DFT results

amorphous Ta2O5 with 4.7 OH per nm², bis(ethylcyclopentadienyl)ruthenium adsorbed on a full inhibitor layer of (dimethylamino)trimethylsilane (bound by SiMe3(NMe2) + H* → SiC3H9* + C2H7N; 3.9 per nm²), less one molecule per cell,, 1.27 nm² cell by r2SCAN+rVV10 (remark: not checked against measurements; crowded by its periodic images; one patch of a glass that a learned potential made; the slab has a lower form) → molecular E<sub>ads</sub>, negative for exothermic adsorption -0.72 eV
single Ba impurity in OSG (SiCOH) with a CH3/Si ratio of 1, q = +2, E<sub>F</sub> = E<sub>g</sub>/2 above the VBM, average of the lowest-energy sites of all cells by r2SCAN meta-GGA (remark: not checked against measurements; the glass is a bond-switching model) → solution energy with respect to elemental bulk Ba -1.03 eV, solution energy relative to an isolated Ba atom -3.04 eV
gas-phase dissociative ionization e⁻ + ZrEtCl3 → ZrEtCl2 + Cl⁺ + 2 e⁻ by r2SCAN-D4//ωB97X-D3(BJ) (remark: not checked against measurements) → thermodynamic threshold energy at 0 K 18.11 eV
intermediate in the aqueous oxidation of the Ge-H bond of Ge(SiH3)2F-H (a cluster model of SiGe) by H2O2, 3 further explicit waters, etchant at 1 mol/L, multistep oxidation; at this point: adduct by B3LYP-D4/C-PCM → Ge–H distance to the leaving group 1.540 Å, new Ge–O bond length 2.010 Å, ∠(new bond, bond to LG) 85 deg
MeOH adsorbed on hydroxylated wurtzite ZnO(0001), with 5.6 bridging OH per nm², molecularly adsorbed at 0.92 per nm² by r2SCAN+rVV10 (remark: the slab has an unscreened polarization field; a bond of the surface opens) → closest bonding distance of adsorbate O to surface Zn 2.04 Å, shortest H···O hydrogen-bond distance in O-H···O, adsorbate as donor 1.42 Å, largest change in O–H bond distance upon adsorption 0.105 Å, largest change in C–H bond distance upon adsorption 0.006 Å, largest change in C–O bond distance upon adsorption 0.000 Å
zinc-blende GaAs (space group No. 216), titanium replacing gallium (TiGa), +1 charge state, 1 × 10²⁰ defects per cm³, excluding phonon scattering by free carriers by HSE06 (partly with r2SCAN force constants) + T-matrix and Boltzmann transport (remark: the same calculation in r2SCAN missed its lab check on dopants that give free carriers; the defect's scattering is probably a little low; from a small supercell, whose images affect the defect strongly) → average defect scattering rate of 0.5 THz phonons from the force-constant difference alone 0.052 ns⁻¹, average defect scattering rate of 1 THz phonons from the force-constant difference alone 1.1 ns⁻¹, average defect scattering rate of 1.5 THz phonons from the force-constant difference alone 8.1 ns⁻¹, average defect scattering rate of 2 THz phonons from the force-constant difference alone 41 ns⁻¹, average defect scattering rate of 3 THz phonons from the force-constant difference alone 38 ns⁻¹, average defect scattering rate of 4 THz phonons from the force-constant difference alone 6.2 ns⁻¹
free pair of neutral hydrogen and zinc atoms, lowest-lying state found, taken as positive with the positive pole at Zn by scalar-relativistic r2SCAN → dipole moment at a separation of 1.2 Å -0.27 D, dipole moment at a separation of 1.3 Å -0.09 D, dipole moment at a separation of 1.4 Å 0.10 D
SrNbO<sub>3</sub>(001)/wz-AlN(0001)/SrNbO<sub>3</sub>(001) heterostructure in short circuit with SrO electrode termination at both interfaces, 8 cation layers in the film, cubic perovskite-type SrNbO<sub>3</sub> strained to the film's in-plane lattice, sharp-interface monodomain model by r2SCAN+rVV10 (remark: not checked against measurements; the electrode is strained by up to 5.7%; an electrode reconstructed; sensitive to spin) → internal electric field along the film normal (positive along the polarization) -18.3 MV/cm
TiN(111), with a full layer of O in the places of the next N, and H on one O in three, reaction O-H* + MoO2Cl2 → O-MoO2Cl* + HCl (first ligand exchange), 0.93 nm² supercell by r2SCAN+rVV10 → product-state bond length of the newly formed Mo–O bond 2.39 Å
hydroxylated monoclinic ZrO2(-111), with 4.5 bridging OH per nm², after adsorbing 0.8 HF per nm², 1.33 nm² cell by r2SCAN+rVV10 (remark: a rebuilt layer, which a real surface needn't reach) → slab VBM vs. vacuum -6.59 eV, LUMO energy of the slab with respect to the vacuum level -2.22 eV
Pca2₁ Hf<sub>0.5</sub>Zr<sub>0.5</sub>O<sub>2</sub> with La on 6.25% and Ta on 6.25% of the cation sites, zero stress, single Hf<sub>14</sub>Zr<sub>14</sub>La<sub>2</sub>Ta<sub>2</sub>O<sub>64</sub> SQS, lowest-energy unconstrained switching path found, 32 f.u. reversed by r2SCAN+rVV10 (remark: not checked against measurements) → energy barrier to polarisation reversal, ΔE<sub>b</sub> 34.3 meV per formula unit
gaseous CoCl2(OH)⁻, quartet, anion of: dichloro(hydroxo)cobalt by ωB97X-D3(BJ) → ZPVE 0.389 eV, harmonic wavenumber of the lowest-frequency vibration 79 1/cm, highest harmonic vibrational frequency 3903 1/cm